Task: estimate the r²SCAN result for a neutral missing Ta atom in intermetallic TaRhCuGa in F-43m (32-atom cell, from the pure elements).
Answer: formation energy 0.0 eV